Computed values

We ran rev-vdW-DF2 on the reaction RuO4* → RuO3* + O* on Ru(0001) precovered with 7.9 NH per nm² (1.02 nm² cell) (remark: the layer rearranges into a higher form than its reference, and a lower one may exist) and found that its Ru–O distance in the transition state, breaking bond is 2.34 Å, its ν‡ (magnitude of the imaginary frequency, fixed slab) is 51 1/cm, its q$_{ads}$(TS), net Bader charge is -1.90 e and its ZPE(TS) − ZPE(reactant state) is -0.02 eV.

We ran LAK on r²SCAN geometries on an O atom (bonded to 4 In at 2.10 to 2.21 Å) in amorphous In2O3 (defect-free, quenched sample 1) (remark: such values missed their lab check; a learned potential made the glass) and found that its ¹⁷O C_Q is 1.97 MHz.

We ran LAK + Boltzmann transport with a constant mean free path on Nb$_{4}$CoSi [P4/mcc, no. 124] (crystal structure from r2SCAN) (remark: the same calculation in r2SCAN missed its lab check; a component's sign depends on the scattering that is assumed) and found that its 295 K ordinary Hall coeff. (low field, B along a, − for electrons, + for holes) is 2.25 ×10⁻¹⁰ m³/C, its low-field ordinary Hall coefficient R$_{H}$ at 295 K for B ∥ c is 1.00 ×10⁻¹⁰ m³/C and its orientationally averaged weak-field ordinary Hall coefficient at 295 K is 1.83 ×10⁻¹⁰ m³/C.

We ran scalar-relativistic r²SCAN on a single gas-phase pair of neutral Ga and Nb atoms (in the lowest electronic state located) and found that its gap from the lowest to the next electron configuration found with the atoms 1 Å apart is 0.79 eV, its gap from the lowest to the next electron configuration found with the atoms 1.1 Å apart is 0.85 eV, its gap from the lowest to the next electron configuration found with the atoms 1.2 Å apart is 0.82 eV, its gap from the lowest to the next electron configuration found with the atoms 1.3 Å apart is 0.68 eV, its gap from the lowest to the next electron configuration found with the atoms 1.4 Å apart is 0.15 eV and its gap from the lowest to the next electron configuration found with the atoms 1.5 Å apart is 0.29 eV.

When the SiF(OSiH$_{3}$)$_{3}$ + H$_{2}$O$_{2}$ reaction yielding SiF(OOH)(OSiH$_{3}$)$_{2}$ + SiH$_{3}$(OH) in water (solutes in molecular (undissociated) form, 1 M in pure water, implicit solvation only) is calculated with DLPNO-CCSD(T)/CBS//B3LYP-D4 plus ωB97M-V/SMD solvation (remark: checked against only a few measurements), the reaction Gibbs energy Δ$_{r}$G at 25 °C is 36.0 kJ mol⁻¹.

We ran HSE06 on r²SCAN geometries on a single Al atom inserted into the a-Si:H network at 10 at.% H (E$_{F}$ at midgap) (remark: not checked against measurements; a learned potential made the glass; the cell was lower at charge 0, which isn't counted) and found that its preferred charge state is 1 e.

We ran rev-vdW-DF2 on single Ag atom on freestanding 1H-TaS$_{2}$ monolayer with one S vacancy in the top S layer (transition state for permeation through the layer) and found that its z (mid-plane of the sheet = 0) is -0.05 Å, its Bader charge on the Ag atom is 0.15 e, its Hirshfeld spin population of Ag, N↑ − N↓ is 0.00 Bohr magnetons, its net spin moment is 0 Bohr magnetons, its r$_{min}$(Ag–S) is 2.40 Å and its r$_{min}$(Ag–Ta) is 2.86 Å.

When perovskite CaTiO3 with 6 La for Ca and 6 Al for Ti in 8 formula units (one quasi-random cell, stress-free, space group Amm2) is calculated with GGA-PBEsol (remark: not checked against measurements), the wavenumber of the lowest-lying optic mode at the Brillouin-zone centre (40-atom cell, no LO–TO splitting) is 31 1/cm and the frequency of the hardest optical Γ mode in the 40-atom cell with no LO-TO correction is 795 1/cm.

When an O atom (bonded to 2 In, 1 Ga and 1 Zn; 3.56 Å from the defect) at interstitial H (charge +1; as a hydroxyl; nearest metals Zn at 2.6 Å, Ga at 2.7 Å, Zn at 2.8 Å, Zn at 2.8 Å and In at 2.9 Å) in amorphous multicomponent oxide with In, Ga and Zn cations in a mole ratio of 5:1:6 is calculated with HSE06 on r²SCAN geometries (remark: such values missed their lab check; a learned potential made the glass), the ¹⁷O C_Q is 1.54 MHz.

When wurtzite AlN co-doped with Mg (8.33% of cation sites) and Si (8.33% of cation sites) (zero external stress, random alloy modelled by one Al$_{40}$Mg$_{4}$Si$_{4}$N$_{48}$ SQS) is calculated with HSE, the static k value perpendicular to the c-axis at fixed strain is 7.91 and the ε$_{∥}$(0) for E ∥ c at fixed strain is 9.31.

We ran LAK on r²SCAN geometries on an In atom (bonded to 5 O; 2.97 Å from the defect) at interstitial H (charge -1; as H on metal; nearest metals Zn at 1.7 Å, Zn at 1.7 Å, In at 3.0 Å, In at 3.2 Å and Ga at 3.3 Å) in amorphous multicomponent oxide with In, Ga and Zn cations in a mole ratio of 3:1:2 (remark: such values missed their lab check, which had only other elements; a learned potential made the glass; the structure isn't a minimum in HSE06; usually not the lowest form at this charge; includes a lasting rearrangement of the glass) and found that its C_Q(¹¹⁵In) is 113 MHz.

When the gas-phase reaction W(OtBu)6 + NH3 → W(NH2)(OtBu)5 + tBuOH is calculated with r²SCAN-D4//PBE0-D3(BJ) (remark: not checked against measurements; the barrier from the reactants' complex may be much higher), the apparent enthalpy barrier of the single step at 298 K, relative to infinitely separated reactants is 179.4 kJ mol⁻¹.

We ran PBE0-D3(BJ) on the gas-phase reaction Se(NEt2)2 + H2O → Se(NEt2)(OH) + HNEt2 and found that its magnitude of the imaginary frequency at the transition state is 143 1/cm, its d(O-H) of the breaking bond in the transition state is 1.813 Å, its d(Se-N) of the breaking bond in the transition state is 2.483 Å, its TS N-H bond distance (bond being made) is 1.023 Å and its TS Se-O bond distance (bond being made) is 2.035 Å.

When the reaction Si-O + NH3 → Si-NH2 + H-O of one molecule with one Si-O bond in amorphous SiO$_{2}$ (OH/Si = 1/6, modeled as Si$_{36}$O$_{75}$H$_{6}$) (attack at the Si of one SiO4 unit, 1.62 Å bond taken as typical, leaving O shared by 2 Si with a bridging angle of 137°) is calculated with r²SCAN on r²SCAN+rVV10 geometries (remark: the same calculation in r2SCAN+rVV10 missed its lab check on reaction energies; the glass is a bond-switching model), the ΔE$_{r}$ with respect to the isolated gas molecule and the empty glass host (exothermic if < 0) is 0.90 eV.

When an O atom (bonded to 1 In, 1 Ga and 1 Zn; 3.70 Å from the defect) at an O vacancy holding two H (charge +2; as one H on metal and a hydroxyl; the missing O was bonded to 2 In and 1 Ga; nearest metals Ga at 1.7 Å, In at 2.0 Å, In at 2.4 Å, Ga at 3.3 Å and Zn at 3.8 Å) in a-InGaZnO$_{4}$ at a low density of 4.75 g/cm³ is calculated with r²SCAN (remark: not checked against measurements; a learned potential made the glass; without the cell's charged background, about 0.2 eV higher per unit of positive charge; with the core hole its sign may differ), the O 1s binding energy shift in the initial-state approximation, relative to the O mean in the pristine film is 0.16 eV and the defect-induced initial-state shift in the O 1s binding energy of the same atom is 0.19 eV.

When the gas-phase oxidative addition of H$_{2}$O to Ru(CO)$_{3}$ to form RuH(OH)(CO)$_{3}$ is calculated with r²SCAN-D4//ωB97X-D3(BJ) (remark: the same calculation in ωB97M-V missed its lab check on transition metals' reaction enthalpies), the Δ$_{r}$H(298 K) is -125.3 kJ mol⁻¹.

We ran r²SCAN molecular dynamics on one impact of a neutral 5 eV Ar atom on (0001) plane of graphite (incident axis tilted 60° from the surface normal, two top-layer C atoms 1.74 and 1.03 Å off axis, slab T = 0 K) (remark: the total energy wasn't well conserved; the error in the total energy is over a tenth of the energy lost; one trajectory, not a mean) and found that its kinetic energy of the retained atoms at the end of the 244 fs run is 0.98 eV, its change in potential energy ΔU at the end of the trajectory, t = 244 fs is 0.09 eV and its cumulative energy removed by heat-bath damping at the end of the run (t = 244 fs) is 0.37 eV.

When F at the coincidence interface of Rh(111) with bcc Ta(110) (most stable interstitial site, one solute atom per 0.75 nm², matched at 6:5 surface cells, rotated by 19.5°, Ta strained by -0.4% and -2.4%) is calculated with r²SCAN (remark: not checked against measurements; an idealized interface, with no sites tried inside the Ta), the segregation energy ΔE$_{seg}$ from a bulk Rh substitutional site (negative if bound) is -2.45 eV.

We ran ωB97M-V//r²SCAN+rVV10 on HexSH adsorbed on amorphous SiO2 with 2.1 OSiMe3 and 2.1 OH per nm² (molecular adsorption, coverage 0.69 nm⁻²) (remark: not checked against measurements; one small patch, and a learned potential made the glass; the surface is metastable, as it has a lower form) and found that its E$_{ads}$ (negative for stable adsorption) is -0.82 eV.

When the reaction O-H* + Ru(cymene)(chd) → O-Ru(chd)(cymene·H)* (Ru(cymene)(chd) = (1,3-cyclohexadiene)(p-cymene)ruthenium) on amorphous WO3 with 4.1 OH per nm² (a model of tungsten's native oxide) (1.46 nm² cell, gas at 10 Pa) is calculated with transition-state theory on r²SCAN+rVV10 (remark: this method missed its lab check on sticking probabilities; a lower path may exist; an electron probably moves on adsorption; one patch of a glass that a learned potential made; the adsorbed molecule is an ion; the product can fall back, so it assumes a further step that takes 1 s), the log₁₀ of the net reaction rate per surface site (s⁻¹) at 150 °C, side reactions ignored is -9.6, the log₁₀ of the net reaction rate per surface site (s⁻¹) at 250 °C, side reactions ignored is -8.0, the log₁₀ of the net reaction rate per surface site (s⁻¹) at 350 °C, side reactions ignored is -7.0 and the log₁₀ of the net reaction rate per surface site (s⁻¹) at 450 °C, side reactions ignored is -7.6.

We ran r²SCAN on an In atom (bonded to 5 O; 2.63 Å from the defect) at an O vacancy (charge 0; the missing O was bonded to 3 In; nearest metals In at 1.8 Å, In at 2.0 Å, In at 2.6 Å, Ga at 3.4 Å and Ga at 4.0 Å) in amorphous In-Ga-Zn oxide (In:Ga:Zn = 1:2:1) (remark: such values missed their lab check, which had only other elements; a learned potential made the glass; includes a lasting rearrangement of the glass) and found that its C_Q(¹¹⁵In) is -282 MHz and its EFG asymmetry parameter η is 0.87.

We ran HSE06 + Boltzmann transport with a constant mean free path on B2 LaAg (crystal structure from r2SCAN) (remark: the same calculation in r2SCAN missed its lab check; the lattice has imaginary phonons at 295 K in one or more functionals) and found that its 295 K Hall concentration (unsigned, from the mean Hall coefficient) is 3.68 ×10²² cm⁻³ and its Hall-effect mobility at 295 K per nm of carrier mean free path is 1.35 cm²/(V s).

When the point defect $\mathrm{Sc_{Ca}}$ in fluorite calcium fluoride is calculated with G0W0@r²SCAN + r²SCAN relaxation energies (remark: less sure for a partly filled d or f shell; the host's gap may be too narrow; not converged with the cell's size; not checked against measurements), the (0/+) CTL above the VBM is 8.77 eV.

We ran harmonic transition-state theory on r²SCAN+rVV10//rev-vdW-DF2 on cyclo[CH(SiI)CHCHCHCH]* → Cp(ads) + SiI* on the Si-terminated (10$\bar{1}$2) surface of NbSi$_{2}$ (remark: the same calculation in rev-vdW-DF2 missed its lab check on barriers; the barrier may be too low, as DFT didn't follow the whole path) and found that its log10(k$_{1}$/s⁻¹), forward step, T = 200 °C is 7.6, its log10(k$_{1}$/s⁻¹), forward step, T = 300 °C is 8.7 and its log10(k$_{1}$/s⁻¹), forward step, T = 400 °C is 9.6.